Calculated properties

## amorphous In-Ga-Zn oxide (In:Ga:Zn = 1:4:1), Ga atom (bonded to 4 O; 2.61 Å from the defect) at interstitial H (charge -1; as H on metal; nearest metals Ga at 1.5 Å, Ga at 2.6 Å, Ga at 2.6 Å, In at 2.9 Å and Zn at 3.2 Å)
LAK on r2SCAN geometries results
remark: such values missed their lab check; a learned potential made the glass; usually not the lowest form at this charge; includes a lasting rearrangement of the glass
⁷¹Ga quadrupolar coupling constant C_Q: 14.6 MHz

## Ge(111), with one H on each top Ge atom, gain peak (mostly the rock of CH3 bonded to N; the higher in wavenumber of 2 such) in the infrared difference spectrum (after less before, reacting groups only, field normal to the surface, 20 cm-1 line width) of the step Ge-H* + Hf(NMe2)4 → Ge-Hf(NMe2)3* + HNMe2, 1.2 nm² cell
r2SCAN+rVV10 results
remark: not checked against measurements; the product may have lower forms
height-matched single-line IR intensity gained per simulation cell: 11 km/mol

## amorphous In2O3, O atom (bonded to 3 In; 3.79 Å from the defect) at interstitial H (charge -1; as H on metal; nearest metals In at 1.8 Å, In at 2.0 Å, In at 2.9 Å, In at 3.1 Å and In at 3.1 Å)
LAK on r2SCAN geometries results
remark: such values missed their lab check; a learned potential made the glass; usually not the lowest form at this charge; includes a lasting rearrangement of the glass
¹⁷O quadrupole coupling C_Q (eQV_zz/h): -3.20 MHz

## CuAl2 (I4/mcm), free-standing 1.12 nm thick (101) film, 18 atomic layers, both faces Al-terminated and cut 0.34 Å above the next Cu layer, with 4.3 N atoms/nm² adsorbed in an ordered layer on the top face
RPBE on rescaled r2SCAN geometries results
remark: partly reconstructed from the ideal cut
density of states at the Fermi energy per conductor atom: 0.378 states/(eV atom)

## corundum (Al2O3), As_O, spin state with total moment 1 μB for defect charge +2 and 0 μB for defect charge +1
hybrid DFT (HSE06) results
remark: one charge is never the lowest (negative U)
trap level E_t − E_v (2+/+): 3.02 eV
trap depth E_c − E_t (2+/+): 5.09 eV

## stibnite Sb2S3 (Pnma), B_Sb, at the 4c position, 6 × S at ⟨d⟩ = 2.84 Å, under the growth limit most favourable to the dopant (Δμ_B = -0.54 eV, Δμ_Sb = -0.14 eV, zero = pure element)
r2SCAN+rVV10 with HSE06 band edges results
remark: not checked against measurements
formation energy at the VBM for charge state 0: 0.83 eV
formation energy (E_F = E_g/2): 0.83 eV

## bare cubic TaN(100), distorted, etch step XeF2(g) → 2 F (each on 1 Ta) + Xe (near the surface, with no covalent bond to it) (XeF2 breaking its Xe-F bond), 1.54 nm² supercell
rev-vdW-DF2//r2SCAN+rVV10 results
remark: not checked against measurements; its electronic state is in doubt; the ideal slab's distortion is peculiar to this cell
ΔE_rxn (separated reactants → product): -7.90 eV

## rutile SnO2, clean (110) surface, ordered monolayer of the amine C4H11N (R-NH2 → RNH2*, R = butyl)
optB88-vdW on rev-vdW-DF2 geometries results
remark: this kind of calculation missed its lab check; sensitive to the slab's thickness; at one density or more, not every molecule is bonded to the surface
grafting density giving the lowest per-molecule energy (of 2.33, 3.11 and 4.66): 2.33 molecules/nm²

## orthorhombic Si2CN4 (Aea2), Ta_Si
r2SCAN with HSE06 band edges results
remark: this method missed its lab check on levels
zero-phonon energy for hole capture at a centre of charge 0: 3.27 eV
E_rel (h⁺ capture at q = 0): 0.90 eV
avg. phonon energy (h⁺ capture at q = 0): 98 meV
classical energy barrier for hole capture by multiphonon emission at charge 0: 1.54 eV
full width at half maximum of the emission band at 300 K for hole capture at charge 0: 0.72 eV

## a-In–Ga–Zn–O with cation ratio In:Ga:Zn = 1:2:1, O atom (bonded to 2 In and 1 Ga at 1.86 to 2.19 Å), defect-free, melt-quenched sample 8
r2SCAN with semicore states results
remark: such values missed their lab check; a learned potential made the glass; the sign means little, as η is near 1
¹⁷O quadrupole coupling C_Q (eQV_zz/h): -4.53 MHz

## a-InZnO (In:Zn = 1:5), defect-free, melt-quenched sample 4
HSE06 ΔSCF on r2SCAN geometries results
remark: such values missed their lab check; a learned potential made the glass
change in the average core-level separation E_b(O 1s) − E_b(In 3d) compared with the In2O3 crystal: -0.13 eV
change in the average core-level separation E_b(O 1s) − E_b(Zn 2p) compared with the ZnO crystal: -0.37 eV

## reaction H2O2 + SiF2(OH)2 → H2O + SiF2(OH)(OOH) in aqueous solution, purely implicit solvation in pure water, undissociated molecules at 1 M
r2SCAN-D4/SMD//B3LYP-D4 results
remark: checked against only a few measurements
G(products) − G(reactants) at 25 °C: 32.7 kJ mol⁻¹

## amorphous In-Ga-Zn oxide (In:Ga:Zn = 1:1:4), Zn atom (bonded to 4 O and 1 H; to 4 O without the defect; 1.89 Å from the defect) at an O vacancy with one H 2.1 Å away (charge -1; as H on metal; the missing O was bonded to 1 Ga and 2 Zn; the metals nearest to the vacant site are Ga at 1.5 Å, Zn at 1.6 Å, Zn at 1.9 Å, Ga at 3.3 Å and Zn at 3.4 Å)
DFT (r2SCAN) results
remark: not checked against measurements; a learned potential made the glass; it may ionize in a larger cell; metals trap two of the electrons, and in HSE06 such forms are almost never as stable as charge +1; without the cell's charged background, about 0.2 eV higher per unit of positive charge; with the core hole its sign may differ
initial-state contribution to the Zn 1s binding energy shift from the average over Zn atoms in the defect-free film: 0.21 eV
Zn 1s binding energy shift in the initial-state approximation, relative to the same atom without the defect: -0.11 eV

## a-In–Ga–Zn–O with cation ratio In:Ga:Zn = 1:3:6, Zn atom (bonded to 4 O at 1.96 to 2.07 Å) (the higher in coupling of 2 such), defect-free, melt-quenched sample 8
LAK on r2SCAN geometries results
remark: such values missed their lab check; a learned potential made the glass
zinc-67 quadrupolar coupling C_Q: 16.4 MHz

## amorphous InGaZnO4 with 6.9 OH per nm², band of the bend of OH bonded to Ga and In (the higher in wavenumber of 2 such; one mode per cell) at the reacting site before the step O-SiH2(NHtBu)* + H2O → O-SiH2(OH)* + tBuNH2 (earlier: SiH2(NHtBu)2 binds at O-H and loses NHtBu as tBuNH2), 1.2 nm² cell
rev-vdW-DF2 results
remark: not checked against measurements; one small patch, and a learned potential made the glass
infrared band strength per cell for out-of-plane polarisation: 7.4 km/mol

## a-In–Ga–Zn–O with cation ratio In:Ga:Zn = 3:2:1, O atom (bonded to 2 In and 1 Ga; to 2 In, 1 Ga and 1 Zn without the defect; 2.59 Å from the defect) at an O vacancy holding one H (charge -1; as H on metal; the missing O was bonded to 1 In, 1 Ga and 1 Zn; nearest metals In at 1.7 Å, Ga at 1.8 Å, Ga at 2.7 Å, Ga at 3.1 Å and In at 3.7 Å)
HSE06 on r2SCAN geometries results
remark: such values missed their lab check; a learned potential made the glass; metals trap two of the electrons, and in HSE06 such forms are almost never as stable as charge +1; includes a lasting rearrangement of the glass
¹⁷O quadrupole coupling C_Q (eQV_zz/h): 4.94 MHz

## InAs(110) (clean surface), C atom (in C2H5Zn; bonded to 2 H, C and Zn) of the adsorbed product of the step ZnEt2 → ZnEt* + Et*, coverage 0.64 × 10¹⁴ cm⁻²
r2SCAN ΔSCF on r2SCAN+rVV10 geometries results
remark: its lab check passed, but had no case like this; the product may have lower forms
binding energy E_b of the carbon 1s level with respect to the vacuum level of the surface without adsorbates (calibrated to one measured line): 288.59 eV

## α-Ga2O3 (R-3c) with Ta/(Ta+Ga) = 6.25% (2.6×10²¹ cm⁻³), periodic charge-neutral doping, pristine r2SCAN lattice constants, SOC not included
LAK on r2SCAN geometries results
remark: the same calculation in HSE06 missed its lab check; dopant states pin the Fermi level, so the carrier count is an estimate
rigid-band electron optical effective mass of the undoped host at equal carrier density: 0.362 m0
ħω_p (unscreened, undoped host in the RBA, equal electron density): 1.40 eV

## ferroelectric orthorhombic (Pca2_1) ZrO2(001) sandwiched between short-circuited Si-terminated WSi2(001) electrodes, 8 cation planes thick, tetragonal WSi2 strained to fit the film, abrupt single-domain model, polarization counted from cubic fluorite, polarized from bottom to top, with one O moved from the film's outermost layer into the electrode at the bottom interface, one per 53 Å², neutral cell, planes counted from the interface that the polarization points away from
r2SCAN+rVV10 results
remark: not checked against measurements
layer-resolved density of states at E_F for cation layer 7: 0.0067 per eV per cation
layer-resolved density of states at E_F for cation layer 8: 0.079 per eV per cation

## monoclinic Ga2O3, Au_Ga, charge +1, spin 1/2, on the Ga site with 6 O at a mean 2.00 Å, about C1 symmetry, nucleus: O with 2 Ga at 1.84 to 1.93 Å and 1 Au at 2.18 Å, 2.18 Å from the atom with the most spin
r2SCAN on HSE06 geometries results
remark: in a test radical the isotropic part was over 25% off the all-electron value
isotropic part of the ¹⁷O hyperfine tensor: -102 MHz
A_dip(¹⁷O) (A∥ = A_iso + 2A_dip): -45.0 MHz

## Al(CH3CH(CH2)CH3)Cl2 adsorbed on Al/Ru-terminated RuAl(110)
RPBE//rev-vdW-DF2 results
remark: the same calculation in rev-vdW-DF2 missed its lab check
adsorption energy E_ads (negative = bound): -0.98 eV
formation energy ΔE_f with respect to solid aluminum and gaseous CH4, HCl and H2: 0.08 eV

## otherwise H-terminated InN(0001)-(2×2) with N adatoms, reaction C2H5* → C2H5(g) (desorption of a radical) at a surface N adatom, neighbouring In atom carrying H, lateral cell area 1.30 nm²
RPBE//r2SCAN+rVV10 results
remark: not checked against measurements
desorption energy (E_des): 3.28 eV

## C (Fd-3m), N on C's site next to Sn on C's site, in its lowest form at each charge
DD-r2SCAN results
lowest principal elastic dipole moment at charge 0 (positive sign: defect expands the lattice): 39.2 eV
median of the three elastic dipole tensor eigenvalues for the defect with charge 0 (positive when the crystal tends to expand): 48.2 eV
maximum eigenvalue of the elastic dipole tensor P_ij for q = 0 (positive = expansive): 70.6 eV

## a-InZnO (In:Zn = 1:2), Zn atom (neighbours O at 1.87, 2.00 and 2.03 Å; nearest metal Zn at 2.75 Å; 1.94 Å from the defect) with the most spin in its sphere at an O vacancy with one H 2.7 Å away (charge 0; as H on metal; the missing O was bonded to 1 In and 3 Zn; the metals nearest to the vacant site are Zn at 1.8 Å, Zn at 1.9 Å, Zn at 1.9 Å, In at 2.6 Å and In at 2.9 Å)
HSE06 on r2SCAN geometries results
remark: not checked against measurements; a learned potential made the glass; it may ionize in a larger cell; the isotropic part lacks core polarization; this form is never the stable one in HSE06
⁶⁷Zn isotropic hf coupling: 309 MHz
⁶⁷Zn hyperfine principal value (smallest in magnitude): 297 MHz
principal value of A(⁶⁷Zn) with the second-largest magnitude: 300 MHz
principal value of A(⁶⁷Zn) with the largest magnitude: 331 MHz

## AlN, Hf_Al-S_N complex, most stable geometry for each charge state
DFT (r2SCAN) results
remark: not checked against measurements
lowest principal elastic dipole moment at charge +1 and E_F = E_v (positive sign: defect expands the lattice): 25.1 eV
intermediate principal value of the force dipole tensor (elastic dipole, positive for dilation of the crystal) in the +1 charge state, E_F at the valence band top: 28.0 eV
elastic dipole tensor, max. principal value (q = +1, E_F at VBM, > 0 for expansion): 28.3 eV

## gas-phase abstraction Ta((CH3)3CN)(N(CH3)2)3 + CH3 → Ta((CH3)3CN)(CH3NCH2)(N(CH3)2)2 + CH4
PBE0-D3(BJ)//ωB97X-D3(BJ) results
remark: the same calculation in ωB97M-V missed its lab check on transition metals' reaction enthalpies
molar reaction enthalpy Δ_rH at T = 298 K: -65.8 kJ mol⁻¹

## 4H-SiC (P63mc), Pt_Si, 4H polytype, +2 charge state, Si site with 4 C neighbors at 1.89–1.90 Å
DFT (r2SCAN) results
remark: such values missed their lab check
initial-state ΔE_B(C 1s) w.r.t. perfect crystal (avg. of 2 atoms at r = 2.0 Å from defect center, lower-valued of 2 site types at this r): 2.22 eV
initial-state C 1s core-level binding energy shift relative to the pristine crystal, averaged over 2 atoms at 2.0 Å from the defect center (higher value of 2 inequivalent site types at that distance): 2.29 eV

## hexagonal TiB2 (P6/mmm), Bi_Ti
DFT (r2SCAN) results
Bader charge on Bi: 1.01 e
Bi site moment, m(Bi): 0 Bohr magnetons
relaxation volume: 14.2 Å3
shortest bismuth-boron distance: 2.50 angstrom
shortest bismuth-titanium distance: 3.04 angstrom

## vitreous SrTiO3, reaction Ti-O + HCl → Ti-Cl + H-O of one molecule with one Ti-O bond, at one 1.78 Å bond picked for a low product, with the attacked Ti bonded to 4 O, and the leaving O to 1 Ti and 3 Sr at angles of 91°, 107° and 148° to the bond
r2SCAN on r2SCAN+rVV10 geometries results
remark: the same calculation in r2SCAN+rVV10 missed its lab check on reaction energies; a learned potential made the glass; other bonds change too; the search is unsure in glasses with a metal; the molecule falls apart with no barrier; the attacked bond doesn't fully break; includes a lasting rearrangement of the glass
net reaction energy E_rxn (reference: molecule in vacuum and empty glass matrix, negative values favorable): -1.19 eV

## amorphous In-Ga-Zn oxide (In:Ga:Zn = 3:1:2), O atom (bonded to 1 In, 1 Ga and 2 Zn; 2.52 Å from the defect) at an O vacancy (charge +2; the missing O was bonded to 2 In and 1 Zn; nearest metals Zn at 2.2 Å, In at 2.6 Å, In at 2.6 Å, Zn at 2.9 Å and In at 3.1 Å)
DFT (r2SCAN) results
remark: such values missed their lab check; a learned potential made the glass
¹⁷O quadrupole coupling C_Q (eQV_zz/h): 3.78 MHz
η (EFG): 0.85

## a-In–Ga–Zn–O with cation ratio In:Ga:Zn = 10:1:1, 12 O atoms (those within 4 Å of the defect) at an O vacancy holding one H (charge +1; as H on metal; the missing O was bonded to 2 In and 1 Ga; nearest metals In at 1.8 Å, In at 2.2 Å, Ga at 2.8 Å, In at 3.2 Å and In at 3.6 Å)
DFT (r2SCAN) results
remark: not checked against measurements; a learned potential made the glass; without the cell's charged background, about 0.2 eV higher per unit of positive charge
average defect-induced change in the initial-state O 1s binding energy of the same atoms: 0.11 eV

## a-GaZnO (Ga:Zn = 2:1), O atom (of a hydroxyl; neighbours Ga at 1.86 Å (which has 4 O), Ga at 2.00 Å (5 O); H at 0.979 Å; 0.98 Å from the defect) at interstitial H (charge -1; as a hydroxyl; nearest metals Ga at 2.4 Å, Ga at 2.6 Å, Ga at 2.9 Å, Zn at 3.0 Å and Ga at 3.1 Å)
LAK ΔSCF on r2SCAN geometries results
remark: a learned potential made the glass; metals trap two of the electrons; without the cell's charged background, about 0.2 eV higher per unit of positive charge
O 1s core-level binding energy shift relative to the O average in the defect-free film: 1.75 eV